r2SCAN meta-GGA run on CaY2Au3 [P4/mmm] finished: states at the Fermi level = 0.59 per eV per atom
r2SCAN meta-GGA run on Ti3V13 [#38] finished: states at the Fermi level = 1.18 per eV per atom